First-principles data

| compound | space group | system | method | remark | result | observed |
|---|---|---|---|---|---|---|
| Pd2GaSb | - | (100) film, about 7 Å thick (on the ordered crystal's own axes) | DFT-PBEsol | - | mean density of states in a window of roughly ±0.2 eV centred on EF 0.444 states/eV per atom | - |
| hexagonal PbSi2 | P-6m2 | - | DFT-PBE | - | atomic volume 26.9 Å^3/atom | - |
| tetragonal Ti5C2N3 | I4/mmm | substitutional Hf on the Ti site (Hf(Ti)) (next to 2 C and 4 N), 20% Hf doping | DFT-r2SCAN | - | mean density of states in a window of roughly ±0.4 eV centred on EF 0.306 states/eV per atom | - |
| Mg4GeSiO8 | P3m1 | neutral O vacancy (site 3 of 4), 28-atom cell | DFT-r2SCAN | - | calculated width of the largest electronic gap close to EF 3.433 eV; calculated gap between the highest occupied and lowest unoccupied levels 3.433 eV | - |
| ScHf3 | - | (0001) film, about 10 Å thick, with Cd for the outermost Hf | DFT-PBEsol | - | work function Φ 4.03 eV | - |
| Ge3Si2C | P3m1 | neutral C vacancy, 24-atom cell, from the pure elements | DFT-r2SCAN | - | formation enthalpy -1.72 eV | - |
| TiWSi4 | F222 | (110) surface, 6.0 Å film | DFT-PBE | - | mean density of states in a window of roughly ±0.2 eV centred on EF 0.603 states/eV per atom | - |
| wurtzite aluminum phosphide | - | (11-20)-oriented surface, 17.4 Å slab | DFT (LDA) | doubtful: it includes the strain energy of another functional's geometry | γ_surf 1.00 J/m^2 | - |
| Sb4Se3STe2 | Pm | - | DFT (LDA) | - | calculated E_gap 0.24 eV | - |
| PtHg2GaPb2 | R-3m | - | DFT-r2SCAN | - | mean density of states in a window of roughly ±0.4 eV centred on EF 0.350 states/eV per atom | - |
| orthorhombic Sc5InN6 | Cmmm | substitutional C on the N site (C(N)) (site 3 of 4), substitution level 1/12 | DFT-PBE | - | calculated gap between the highest occupied and lowest unoccupied levels 0.000 eV | - |
| monoclinic ordered Hf0.5Ti0.5S2 | Pc | neutral Hf-on-Ti antisite (Hf(Ti)), 24-atom host supercell, chemical potentials taken from the elemental phases | DFT-PBE | - | formation enthalpy -0.99 eV | - |
| monoclinic Mo6C5 | C2/m | (110)-oriented surface, 8.8 Å slab | DFT-PBEsol | - | mean density of states in a window of roughly ±0.2 eV centred on EF 0.468 states/eV per atom | - |
| rhombohedral ordered Sc0.5Ga0.5N | R-3m | (11-20)-oriented surface, 7.7 Å slab | DFT (LDA) | - | average nearest-neighbor distance 2.048 Å; vertical distance between the film's topmost and bottommost nuclei 6.149 Å; minimum nearest-neighbour distance 2.026 Å | - |
| Zr2Si | I4/mcm | (101) surface, 6.2 Å film | AM05 | - | calculated E_gap 0.00 eV | bulk Zr2Si (tetragonal, I4/mcm): band gap = 0 eV (metallic, no gap) |
| orthorhombic bismuth selenide | Pnma | (001)-oriented surface, 5.7 Å slab | HSE06@PBE | - | calculated E_gap 1.18 eV | bulk Bi2Se3 (tetradymite, R-3m): band gap = 0.27 eV (298 K) |
| rhombohedral CrMnTe2 | R3m | - | MACE-MPA-0 (machine-learned potential) | - | atomic volume 31.9 Å^3/atom | - |
| t-hafnium oxide | - | (100)-oriented surface, 3.6 Å slab | HSE06@PBE | - | electron affinity (EA) 1.75 eV | HfO2 (phase not stated): electron affinity = 2.5 eV |
| cesium chloride | - | film with its surfaces parallel to the (110) planes, thickness ≈ 14 Å | DFT-PBE | - | calculated smallest direct gap 4.333 eV | - |
| tetragonal ordered ZnSe0.5Te0.25S0.25 | I-42m | - | SevenNet-l3i5 (machine-learned potential) | - | modulus of rigidity (Hill average) 21.49 GPa; VRH-averaged elastic modulus E 57.37 GPa; maximum zone-centre vibrational frequency of the computational cell 271.2 cm-1; formation energy referenced to the P-4m2 phases of Zn2SeTe and Zn2SeS 7.761 meV per atom; Hill-averaged Poisson ratio 0.335; polycrystalline longitudinal elastic wave velocity vl 4.160 km/s | - |
| tetragonal Zn2GeS4 | I-42m | (101)-oriented surface, 9.3 Å slab | DFT (LDA) | - | electron affinity (EA) 3.88 eV | - |
| monoclinic PbGeSi6C6Sn2 | Pm | freestanding sheet, 1 ML | rVV10 | - | mean density of states in a window of roughly ±0.2 eV centred on EF 0.163 states/eV per atom | - |
| trigonal ordered GaTe0.75Se0.25 | P3m1 | substitutional Bi on the Se site (Bi(Se)), substitution level 1/4 | PBE+D3(BJ) | - | substitutional energy 1.48 eV | - |
| trigonal ordered PtS0.5SeTe0.5 | P3m1 | neutral Pt vacancy (V(Pt)) (next to 3 S and 3 Te), 24 atoms per supercell | r²SCAN+D3(BJ) | - | mean density of states in a window of roughly ±0.4 eV centred on EF 0.371 states/eV per atom | - |
| chalcopyrite copper gallium diselenide | - | substitutional Ag on the Cu site (Ag(Cu)), substitution level 1/8 | DFT-PBEsol | - | substitutional energy 0.32 eV | - |
| tetragonal lanthanum | I4/mmm | - | DFT-PBEsol | - | unit-cell parameter a 3.621 Å; unit cell dimension c 5.147 Å | - |
| monoclinic NbMo2S6 | Cm | - | rev-vdW-DF2 | doubtful | mean density of states in a window of roughly ±0.4 eV centred on EF 0.327 states/eV per atom | - |
| rhombohedral ordered In0.2Ga0.4Al0.4As | R3m | - | DFT-PBEsol | - | conduction-band effective mass 0.04 m_0 | - |
| Pb4SnSeTe2S2 | Imm2 | - | DFT-PBE | - | average distance between S and its 6 nearest neighbours 3.086 Å | - |
| tetragonal IrGa3 | P4_2/mnm | (100)-oriented surface, 13.0 Å slab | PET-OMat-S (machine-learned potential) | - | γ_surf 1.31 J/m^2 | - |
| rhombohedral SnP2S6 | R3 | freestanding sheet, 1 ML | optB88-vdW | - | calculated smallest direct gap 1.235 eV | - |
| hexagonal ordered ZnS0.5Se0.5 | P6_3mc | (10-10)-oriented surface, 6.8 Å slab | HSEsol | - | electron affinity (EA) 3.79 eV | - |